DFT results

Q: What does rev-vdW-DF2 give for atomic I adsorbed on Si-terminated MnP-type RhSi(011) (axes b < a < c) precovered with 4.4 PF3 per nm² (1.58 nm² cell)?
A: The net Bader charge on the adsorbate is -0.26 e, the work function change on adsorption is -0.01 eV and the highest harmonic wavenumber of the adsorbate is 121 cm-1.

Q: What does PBEsol give for Si diffusion along the Σ19 (116)[1-10] symmetric tilt grain boundary in bcc Mo (remark: the same calculation in r2SCAN missed its lab check; may depend on the cell's width)?
A: The migration barrier of the pair of substitutional Si and a vacancy on Mo sites (along [33-1]) is 3.06 eV and the migration barrier of the Si interstitial or interstitialcy (along [33-1]) is 3.56 eV.

Task: estimate the r²SCAN-D4/SMD//B3LYP-D4 result for the aqueous cleavage of the Si-Ge bond of Si(GeH3)(SiH3)(OH)-GeH3 (a cluster model of SiGe) by OH⁻ (3 further explicit waters, etchant at 1 mol/L, an alternative to the lowest path found, direct path with no adduct) (remark: this method missed its lab check; ωB97M-V's barriers for Ge and SiGe are far above those from measured etch rates).
Answer: Gibbs energy barrier at 25 °C (largest rise from the reactants or any minimum reached first) 61.2 kJ/mol

Task: estimate the HSE06 result for Cl on O's site next to La on Zr's site in monoclinic ZrO2 in P21/c (in its lowest form at each charge) (remark: not checked against measurements).
Answer: change in formation energy at a hydrostatic volume change of -1.5% (charge +2, Fermi level at the valence band top) 355 meV, change in formation energy at a hydrostatic volume change of +1.5% (charge +2, Fermi level at the valence band top) -398 meV, change in formation energy at +2% biaxial strain in the (001) plane (charge +2, Fermi level at the valence band top) -642 meV, change in formation energy at -1% strain under uniaxial stress along [100] (charge +2, Fermi level at the valence band top) 94 meV and change in formation energy at +1% strain under uniaxial stress along [100] (charge +2, Fermi level at the valence band top) -104 meV

Task: estimate the TASK result for Au substituting for Si near the interface between Si4O5N2 and Si(001) (3.4 Å from interface 1 on the Si side) (remark: one site in one model).
Answer: transition level above valence band of Si (0/-1) 0.30 eV

Task: estimate the ωB97M-V/C-PCM//B3LYP-D4 result for the aqueous cleavage of the Si-Si bond of SiF-Si across the dimer of a nine-atom cage cut from Si(100) and capped with H (a cluster model of silicon) by water (3 additional explicit water molecules, pure water, associative mechanism) (remark: this method missed its lab check).
Answer: Gibbs energy of the product complex relative to the separated reactants (25 °C) -77.3 kJ/mol

Task: estimate the RPBE//rev-vdW-DF2 result for the reaction SiH3CH3* → CH3* + SiH3* on Ru/Si-terminated CsCl-type RuSi(110) precovered with 3.1 PF3 per nm² (supercell area of 0.97 nm²) (remark: not checked against measurements; it may split as it lands).
Answer: reaction energy (each species adsorbed separately) 0.77 eV

Q: What does PBEsol give for the band of the symmetric Mo-F stretch of F bonded to Mo (mixed with the Al-O stretch of OH bonded to two Al; bend of OH bonded to two Al; one mode per cell) at the reacting site before the step O-H* + O-MoF5* → (O)2MoF4* + HF (earlier: MoF6 binds at O-H and loses F as HF) on surface-hydroxylated α-Al2O3(0001) with bridge-bonded OH at an areal density of 15.3 nm⁻² (1.4 nm² surface cell) (remark: such values missed their lab check in r2SCAN+rVV10; less sure, as it couples to atoms that were held)?
A: The harmonic wavenumber is 673 cm-1.